Calculated properties

molybdenite (molybdenum disulfide) (#194) by r2SCAN's bands and phonons, by Fröhlich's formula => Fröhlich coupling α of the more strongly coupled carrier, with r2SCAN's phonons 0.0
1T-zirconium disulfide by r2SCAN's bands and phonons, by Fröhlich's formula => Fröhlich coupling α of the more strongly coupled carrier, with r2SCAN's phonons 1.7